Calculated properties

amorphous InGaZnO4 of low density (5.24 g/cm³), O atom (bonded to 1 In, 1 Ga and 2 Zn at 1.87 to 2.29 Å), defect-free, quenched sample 1 by HSE06 on r2SCAN geometries (remark: such values missed their lab check; a learned potential made the glass) -> ¹⁷O NMR quadrupolar coupling parameter C_Q 2.07 MHz
amorphous In-Ga-Zn-O (In:Ga:Zn = 4:2:3), O atom (bonded to 3 In at 2.08 to 2.09 Å), defect-free quenched configuration #5 by r2SCAN with semicore states (remark: such values missed their lab check; a learned potential made the glass) -> ¹⁷O NMR quadrupolar coupling parameter C_Q 4.93 MHz
amorphous In-Ga-Zn oxide (In:Ga:Zn = 2:1:1), O atom (bonded to 1 In and 2 Ga; 2.59 Å from the defect) at interstitial H (charge +1; as a hydroxyl; nearest metals In at 2.7 Å, In at 2.7 Å, In at 2.8 Å, In at 3.2 Å and Ga at 3.4 Å) by HSE06 on r2SCAN geometries (remark: such values missed their lab check; a learned potential made the glass) -> ¹⁷O NMR quadrupolar coupling parameter C_Q 5.41 MHz
indium gallium oxide (amorphous, 1 In per 1 Ga), O atom (bonded to 3 In and 1 Ga; 2.70 Å from the defect) at an O vacancy (charge 0; the missing O was bonded to 3 In and 1 Ga; nearest metals Ga at 1.7 Å, In at 2.0 Å, In at 2.5 Å, In at 2.7 Å and In at 3.2 Å) by r2SCAN (remark: such values missed their lab check; a learned potential made the glass; it may ionize in a larger cell; the sign means little, as η is near 1) -> ¹⁷O NMR quadrupolar coupling parameter C_Q 1.84 MHz, electric field gradient asymmetry parameter 0.96
amorphous In-Ga-Zn-O (In:Ga:Zn = 1:1:4), O atom (bonded to 1 In, 1 Ga and 2 Zn; 3.24 Å from the defect) at interstitial H (charge +1; as a hydroxyl; nearest metals Zn at 2.3 Å, Ga at 2.4 Å, Ga at 2.7 Å, Zn at 2.8 Å and Zn at 3.2 Å) by LAK on r2SCAN geometries (remark: such values missed their lab check; a learned potential made the glass; includes a lasting rearrangement of the glass) -> ¹⁷O NMR quadrupolar coupling parameter C_Q 2.14 MHz
amorphous Ga-Zn oxide (Ga:Zn = 1:1), O atom (bonded to 2 Ga and 1 Zn; 2.74 Å from the defect) at an O vacancy holding two H (charge +2; as one H on metal and a hydroxyl; the missing O was bonded to 2 Ga and 2 Zn; nearest metals Ga at 1.8 Å, Zn at 2.6 Å, Zn at 2.9 Å, Ga at 3.0 Å and Zn at 3.1 Å) by r2SCAN (remark: such values missed their lab check; a learned potential made the glass) -> ¹⁷O NMR quadrupolar coupling parameter C_Q 5.83 MHz, electric field gradient asymmetry parameter 0.35
amorphous In-Ga-Zn oxide (In:Ga:Zn = 3:1:2), O atom (bonded to 2 In and 2 Zn at 1.96 to 2.23 Å), defect-free, quenched sample 3 by HSE06 on r2SCAN geometries (remark: such values missed their lab check; a learned potential made the glass) -> ¹⁷O NMR quadrupolar coupling parameter C_Q -2.05 MHz
amorphous In-Ga-Zn-O (In:Ga:Zn = 1:3:6), O atom (bonded to 2 Ga and 1 Zn; 2.03 Å from the defect) at an O vacancy (charge +2; the missing O was bonded to 1 Ga and 2 Zn; nearest metals Ga at 1.8 Å, Zn at 2.6 Å, Zn at 3.0 Å, Zn at 3.3 Å and Zn at 3.5 Å) by r2SCAN (remark: such values missed their lab check; a learned potential made the glass; includes a lasting rearrangement of the glass) -> ¹⁷O NMR quadrupolar coupling parameter C_Q -5.44 MHz, electric field gradient asymmetry parameter 0.77
amorphous In-Ga-Zn-O (In:Ga:Zn = 1:1:2), O atom (bonded to 2 Ga and 2 Zn at 1.81 to 2.44 Å), defect-free quenched configuration #2 by r2SCAN (remark: such values missed their lab check; a learned potential made the glass) -> ¹⁷O NMR quadrupolar coupling parameter C_Q -2.85 MHz, electric field gradient asymmetry parameter 0.82
amorphous In-Ga oxide (In:Ga = 3:1), O atom (bonded to 2 In and 1 Ga; 3.38 Å from the defect) at an O vacancy holding one H (charge +1; as H on metal; the missing O was bonded to 2 In and 1 Ga; nearest metals Ga at 1.8 Å, In at 2.6 Å, In at 2.6 Å, Ga at 2.9 Å and In at 3.6 Å) by HSE06 on r2SCAN geometries (remark: such values missed their lab check; a learned potential made the glass) -> ¹⁷O NMR quadrupolar coupling parameter C_Q 5.48 MHz
amorphous In-Ga-Zn-O (In:Ga:Zn = 1:3:2), O atom (bonded to 2 In and 1 Ga; 3.59 Å from the defect) at an O vacancy holding one H (charge -1; as H on metal; the missing O was bonded to 1 In, 1 Ga and 1 Zn; nearest metals Zn at 1.8 Å, In at 2.3 Å, Ga at 2.8 Å, Zn at 3.2 Å and Ga at 3.5 Å) by LAK on r2SCAN geometries (remark: such values missed their lab check; a learned potential made the glass; metals trap two of the electrons, and in HSE06 such forms are almost never as stable as charge +1; includes a lasting rearrangement of the glass) -> ¹⁷O NMR quadrupolar coupling parameter C_Q 4.17 MHz
amorphous In-Ga-Zn-O (In:Ga:Zn = 4:1:1), O atom (bonded to 3 In and 1 Zn; 2.93 Å from the defect) at interstitial H (charge -1; as H on metal; nearest metals In at 1.8 Å, In at 1.9 Å, Zn at 3.1 Å, In at 3.3 Å and Ga at 3.3 Å) by LAK on r2SCAN geometries (remark: such values missed their lab check; a learned potential made the glass; usually not the lowest form at this charge) -> ¹⁷O NMR quadrupolar coupling parameter C_Q 3.05 MHz